Computed values

## α-cristobalite SiO₂(101) slab with 4.9 single Si–OH groups per square nanometer of surface, reaction O-H* + LaCp3 → O-La(C5H5)2* + CpH (first ligand exchange), 1.63 nm² supercell
HSE06-D3(BJ)//r2SCAN+rVV10 with a ωB97M-V cluster correction results
remark: not checked against measurements
energy of adsorption of the unreacted species (exothermic taken as negative): -1.73 eV
reaction energy from separated reactants to separated products: -0.39 eV
energy change on going from infinitely separated reactants to surface-bound products, before any desorb: -1.43 eV
E_des of the gas-phase product: 1.04 eV